DFT results

* Ba2BN2F [Pnma]: r2SCAN (remark: without LO-TO splitting) top zone-centre optical mode 1746 cm-1
* AgCd2GaSe2S2 [Cm]: r2SCAN+rVV10 vibrational free energy at 50 K 27 meV atom⁻¹, vibrational free energy at 100 K 20 meV atom⁻¹, vibrational free energy at 200 K -5 meV atom⁻¹, vibrational free energy at 298 K -41 meV atom⁻¹, vibrational free energy at 600 K -195 meV atom⁻¹, vibrational free energy at 1000 K -459 meV atom⁻¹